Computed values

DFT (r2SCAN) run on La2U2O9 (P-3m1) finished: bulk modulus K = 167 GPa
DFT-PBE run on cobaltite (CoAsS) finished: bulk modulus K = 138 GPa
r2SCAN+rVV10 run on SrBe2N2 (I4/mcm) finished: bulk modulus K = 115 GPa
DFT (r2SCAN) run on Ni3Si (I4/mmm) finished: bulk modulus K = 239 GPa
DFT-PBE run on WIrB (#62) finished: bulk modulus K = 266 GPa
DFT (r2SCAN) run on YCr2Si2 (#139) finished: bulk modulus K = 101 GPa
DFT (r2SCAN) run on BaPd5H6 (#156) finished: bulk modulus K = 97 GPa
DFT (r2SCAN) run on NiBe (#227) finished: bulk modulus K = 188 GPa
DFT-PBE run on Zr2GaN (#194) finished: bulk modulus K = 145 GPa
DFT (r2SCAN) run on Ti5V2B12 (#71) finished: bulk modulus K = 267 GPa
r2SCAN+rVV10 run on CsMg4Bi3 (#123) finished: bulk modulus K = 24 GPa
DFT (r2SCAN) run on ThCr2Si2-type BaCo2As2 (#139) finished: bulk modulus K = 70 GPa